Simulation summary

With GGA-PBEsol, we obtain for Ru₆₃Cu (Fmm2, No. 42) a magnetic moment of 0.00 Bohr magnetons per atom.
Calculations on the O interstitial (Oᵢ) in scandium carbodiimide (Sc₂(CN₂)₃) (R3̄c, No. 167) with r²SCAN yield a binding energy of a single interstitial O atom of -0.53 eV, a ΔV_rel(O_i) of 4.1 Å3 and a Δμ_tot of the cell upon incorporation of a single O atom of 0.00 μ_B.